In2BAs3 in Imm2, (100)-oriented surface, t_film = 3.9 Å
functional: DFT (r2SCAN)
electron affinity: 3.72 eV

ordered Ga0.5Al0.5N in P3m1, (11-20)-oriented surface, t_film = 4.7 Å
functional: DFT (LDA)
electron affinity: 4.15 eV

diamond cubic Sn, (110)-oriented surface, d_slab = 4.6 Å, hydrogen termination
functional: DFT (LDA)
electron affinity: 3.29 eV

GaAl2PAs2 in P3m1, (11-20) surface, 4.0 Å film
functional: DFT (r2SCAN)
electron affinity: 3.66 eV

ordered In0.5Ga0.5Se in R3m, 2D slab, 2 ML
functional: PBE+D3(BJ)
remark: doubtful
electron affinity: 4.67 eV

AlN, (10-10)-oriented surface, t_film = 13.6 Å
functional: HSE06@PBE
electron affinity: 2.63 eV
observed: AlN (wurtzite, P63mc): electron affinity 1.9 eV (298 K)

WSTe, neutral antisite S on the Te sublattice in a sheet, supercell of 36 atoms
functional: DFT (r2SCAN)
remark: doubtful
electron affinity: 3.25 eV

Al2Ga3P3As2 in Imm2, (100)-oriented surface, t_film = 5.9 Å
functional: DFT-PBE
electron affinity: 4.89 eV

rock-salt LiCl in Fm-3m, (001)-oriented surface, t_film = 10.1 Å
functional: PBE+D3(BJ)
electron affinity: 0.49 eV

NbLiO3, (0001) surface slab, approximately 9 Å thick, with K on the outermost Li sites
functional: DFT (LDA)
electron affinity: 0.47 eV

cuprite (Cu2O), (111)-oriented surface, t_film = 4.8 Å
functional: DFT (LDA)
electron affinity: 4.67 eV
observed: Cu2O (cuprite, Pn-3m): electron affinity 3.1 eV (300 K, approximate)

GaP, (110) surface slab, approximately 12 Å thick, with Sb on the outermost P sites
functional: PW91
electron affinity: 3.70 eV